Computed values

| Formula | Space group | Case | observed | Functional | Remark | Result |
|---|---|---|---|---|---|---|
| Tb2C2Te | C2/c | - | - | HSE06 hybrid DFT | - | cell volume per atom 20.2 A^3/atom |
| zinc-blende CdTe | F-43m | - | band gap 1.56 eV (zincblende, 300 K) | HSE06 hybrid DFT | - | theoretical bandgap 1.56 eV |
| ZrS3 | P21/m | - | density 3.66 g/cm³ (monoclinic, 298 K) | r2SCAN+D4 | - | density 3.68 g/cm³; decomposition energy (negative if stable) -87 meV/atom |
| TaDyN2 | Pnma | (110) surface | - | r2SCAN meta-GGA | - | E_surf 1.86 J/m² |
| Co4Fe5Ge | C2/m | - | - | r2SCAN meta-GGA | - | elastic shear modulus 109 GPa; Young's modulus E 273 GPa |
| Al8Pd4Sr | I4/mmm | - | - | r2SCAN with the coupling to phonons | - | electronic heat capacity coefficient calculated with r2SCAN, after any correction for spin-orbit interaction 9.21 mJ/(mol K²) |
| MgSi2 | P4332 | (211) surface | - | r2SCAN meta-GGA | perhaps lowered by a distortion | E_surf 0.41 J/m² |
| delta-AuSn | P63/mmc | - | density 11.6 g/cm³ (NiAs type) | r2SCAN meta-GGA | - | density 11.39 g/cm³; decomposition energy (negative if stable) -33 meV/atom; cohesive energy Ec 3.47 eV per atom; total DOS at the Fermi energy 0.32 per eV per atom |
| Zr2Na5F13 | C2/m | (110) surface | - | r2SCAN meta-GGA | - | E_surf 0.47 J/m² |
| ZnCu2SiSe3S | Cm | - | - | strained cells' levels (r2SCAN, without spin-orbit coupling) | - | deformation potential Ξ of the conduction band 6.4 eV |
| Ba4FeTaO8 | Cmmm | - | - | r2SCAN+U | - | theoretical bandgap 2.21 eV |
| AuSr2Sb | Fm-3m | - | - | r2SCAN meta-GGA | with spin-orbit coupling | decomposition energy (negative if stable) 33 meV/atom |
| SiP4O12 | Pbcn | - | - | r2SCAN meta-GGA | - | magnetization M 0.00 μB per atom |
| Ba2La2MgZr3O12 | P1 | - | - | r2SCAN meta-GGA | - | cell volume per atom 14.1 A^3/atom |
| Sn3Au2Ba3 | Cmcm | (041) surface | - | r2SCAN meta-GGA | - | WF 2.69 eV |
| Cd2GeI6 | R-3m | - | - | r2SCAN+rVV10 | - | bulk modulus K 18 GPa |